Computed values

crystal	symmetry	case	theory	remark	result
rhombohedral LaAlO3	R-3c	Hf on Al's site next to N on O's site, charge 0	DFT (r2SCAN)	such values missed their lab check	ΔE<sub>B</sub>(O 1s) relative to the perfect crystal (initial state, mean of 4 atoms 2.3 Å from the defect centre) 0.26 eV; initial-state O 1s core-level shift ΔE<sub>B</sub> with respect to the perfect crystal for the atom at 3.1 Å from the defect centre 0.05 eV; ΔE<sub>B</sub>(O 1s) relative to the perfect crystal (initial state, mean of 2 atoms 3.4 Å from the defect centre) -0.04 eV; ΔE<sub>B</sub>(O 1s) relative to the perfect crystal (initial state, mean of 2 atoms 3.5 Å from the defect centre) -0.08 eV
romarchite (tin monoxide)	-	interstitial H atom next to an O vacancy defect (H<sub>i</sub>–Vac<sub>O</sub>), q = +1	DFT (r2SCAN)	such values missed their lab check; the H fills the vacancy	ΔE<sub>B</sub>(O 1s) relative to the perfect crystal (initial state, mean of 4 atoms 2.6 Å from the defect centre) 0.30 eV; ΔE<sub>B</sub>(O 1s) relative to the perfect crystal (initial state, mean of 4 atoms 3.8 Å from the defect centre) 0.27 eV
HfZrO4	Pc	N on O's site next to Sc on Hf's site, polar orthorhombic phase, Hf and Zr in alternate (001) planes, charge +2, on the O site with 2 Hf at 2.04 to 2.13 Å and 1 Zr at 2.17 Å	DFT (r2SCAN)	such values missed their lab check	initial-state O 1s core-level shift ΔE<sub>B</sub> with respect to the perfect crystal for the atom at 1.6 Å from the defect centre 2.22 eV; initial-state O 1s core-level shift ΔE<sub>B</sub> with respect to the perfect crystal for the atom at 1.8 Å from the defect centre 2.19 eV; initial-state O 1s core-level shift ΔE<sub>B</sub> with respect to the perfect crystal for the atom at 2.3 Å from the defect centre 0.31 eV; initial-state O 1s core-level shift ΔE<sub>B</sub> with respect to the perfect crystal for the atom at 2.6 Å from the defect centre 0.28 eV; initial-state O 1s core-level shift ΔE<sub>B</sub> with respect to the perfect crystal for the atom at 3.0 Å from the defect centre 0.34 eV; initial-state ΔE<sub>B</sub>(O 1s) w.r.t. perfect crystal (avg. of 2 atoms at r = 3.2 Å from defect center, lower-valued of 2 site types at this r) 0.25 eV
m-hafnium oxide	-	La substituting for Hf next to Al substituting for Hf (LaHf–AlHf), q = -2	DFT (r2SCAN)	such values missed their lab check	initial-state chemical shift of the oxygen 1s binding energy, referenced to the perfect lattice, for the atom with the higher value of 2 distinct kinds lying 3.2 Å from the centre of the defect -0.45 eV; initial-state O 1s core-level shift ΔE<sub>B</sub> with respect to the perfect crystal for the atom at 3.3 Å from the defect centre -0.69 eV; initial-state O 1s ΔBE referenced to the defect-free host (1 atom, distance to defect center 3.4 Å, algebraic minimum over 2 nonequivalent sites at that distance) -1.26 eV; initial-state chemical shift of the oxygen 1s binding energy, referenced to the perfect lattice, for the atom with the higher value of 2 distinct kinds lying 3.4 Å from the centre of the defect -0.60 eV; initial-state O 1s core-level shift ΔE<sub>B</sub> with respect to the perfect crystal for the atom at 3.8 Å from the defect centre -0.37 eV; initial-state O 1s core-level shift ΔE<sub>B</sub> with respect to the perfect crystal for the atom at 4.0 Å from the defect centre -0.58 eV
monoclinic gallium oxide	-	Zn substituting for Ga next to N substituting for O (ZnGa–NO), q = 0, sites: O (3 Ga at 1.84–1.94 Å) and Ga (4 O at 1.84–1.87 Å)	DFT (r2SCAN)	such values missed their lab check	initial-state O 1s core-level shift ΔE<sub>B</sub> with respect to the perfect crystal for the atom at 2.1 Å from the defect centre 2.63 eV; initial-state O 1s core-level shift ΔE<sub>B</sub> with respect to the perfect crystal for the atom at 2.3 Å from the defect centre -0.46 eV; initial-state O 1s core-level shift ΔE<sub>B</sub> with respect to the perfect crystal for the atom at 2.4 Å from the defect centre -0.78 eV; initial-state O 1s core-level shift ΔE<sub>B</sub> with respect to the perfect crystal for the atom at 2.6 Å from the defect centre -0.55 eV; initial-state O 1s core-level shift ΔE<sub>B</sub> with respect to the perfect crystal for the atom at 2.9 Å from the defect centre -0.07 eV; initial-state O 1s core-level shift ΔE<sub>B</sub> with respect to the perfect crystal for the atom at 3.1 Å from the defect centre -0.02 eV